DFT results

Q: What does r²SCAN+U+rVV10 give for Cs3KMn2Cl8 (P-3m1)?
A: The average Bader volume of Cs is 41.1 Å3, the average Bader volume of K is 18.9 Å3, the average Bader volume of Mn is 14.1 Å3 and the average Bader volume of Cl is 37.6 Å3.

Task: estimate the r2SCAN result for AgCu2PS4 (I-42m, no. 121).
Answer: average Bader volume of Ag 20.4 Å3, average Bader volume of Cu 13.5 Å3, average Bader volume of P 11.3 Å3 and average Bader volume of S 22.2 Å3